DFT results

Task: estimate the DFT (PBEsol) result for Au_Pt (site 1 of 4) in Co1 Ni3 Pt4 Si8 [No. 6] (1-in-8 replacement).
Answer: density of states within about 0.4 eV of the Fermi energy 0.265 states/eV per atom

Task: estimate the DFT (PBEsol) result for a two-dimensional crystal of Ce1 H2 O6 P2 [No. 164] (layer number N = 1).
Answer: ionisation energy 6.66 eV

Q: What does rVV10 give for S_Br in Ba1 Br1 H5 O3 [No. 129] (1-in-4 replacement)?
A: The net spin magnetisation per cell is 1 Bohr magnetons and the maximum spin magnetic moment on a single atom is 0.832 Bohr magnetons.

Q: What does vdW-DF3-opt1 give for the (110) surface of Au2 Mo1 Ni1 [No. 99] (thickness t = 7.8 Å) (remark: doubtful: it includes the strain energy of another functional's geometry)?
A: The γ_surf is 1.91 J/m^2.

Task: estimate the HSE06+D3(BJ) result for Bi substituting for Se (site 5 of 6) in W2Se3Te [P1] (1 in 12).
Answer: ΔE_sub 2.64 eV

Q: What does r²SCAN+D3(BJ) give for the (10-10) surface of Mg1 N1 Y3 [No. 167] (thickness t = 3.9 Å)?
A: The E_vac − E_F is 2.84 eV.

Task: estimate the DFT (PBEsol) result for Rh_Ir⁰ in Ir1 Ni5 Rh2 [No. 139] (32-atom supercell).
Answer: density of states within about 0.4 eV of the Fermi energy 1.658 states/eV per atom, spin polarisation near the Fermi level -18.62 %, net spin magnetisation per cell 12.52 Bohr magnetons and maximum spin magnetic moment on a single atom 0.751 Bohr magnetons

Task: estimate the DFT (r2SCAN) result for As_Se (next to 2 Al) in Al1 La1 Se3 [No. 12] (1-in-18 replacement).
Answer: net spin magnetisation per cell 1 Bohr magnetons and maximum spin magnetic moment on a single atom 0.311 Bohr magnetons

Q: What does PBEsol+DMFT give for xifengite (Fe5Si3)?
A: The largest lasting magnetic moment of any d shell in the paramagnetic regime is 1.066 Bohr magnetons and the max. instantaneous d moment is 1.991 Bohr magnetons.

Q: What does DFT (r2SCAN) give for W_V⁰ in C1 N4 V1 W4 [No. 156] (40-atom supercell)?
A: The average outward breathing displacement of the defect's nearest neighbours is 0.016 Å.

Task: estimate the DFT (r2SCAN) result for Na3GaI4 [I4/mmm].
Answer: a-axis lattice constant 6.501 Å and lattice parameter c 13.02 Å

Q: What does PET-OMat-S (machine-learned potential) give for Ir1 Ni3 Ru4 [No. 10]?
A: The volume per atom is 12.9 Å³/atom.